DFT results

Calculations on HfTi₃P₂ in #107 with r2SCAN+SOC yield a calculated bandgap of 0.00 eV.
Calculations on TiMo₅Sb₂ in #115 (at the lattice parameters of TiV₅Sb₂) with HSEsol yield a calculated bandgap of 0.00 eV.